Lu10CuAu (space group No. 139) (under uniaxial strain of -1.2% in the [001] direction) was studied in PET-OMAD-S (machine-learned potential), where its volume equals 24.9 Å3/atom.
Hg3PbS4 (space group No. 215) was studied in HSE06, where its theoretical bandgap equals 1.19 eV.
Within BEEF-vdW, B11 TiAg (under uniaxial strain of +2.4% in the [110] direction) (remark: without LO-TO splitting) is found to have a highest-frequency Γ mode without LO–TO splitting of 293 cm^-1.
Within r2SCAN, ordered Sn0.5Ge0.5Se0.5Te0.5 (space group No. 160) (pressure: 0.5 GPa) (remark: without LO-TO splitting) is found to have a highest-frequency Γ mode without LO–TO splitting of 178 cm^-1.